Calculated properties

## tetragonal Pt<sub>5</sub>AlSn (No. 123)
r2SCAN meta-GGA results
energy of formation: -0.58 eV/atom

## monoclinic CoNi (No. 12)
r2SCAN meta-GGA results
interband ε2 (3 eV): 14
interband ε2 (5 eV): 4.0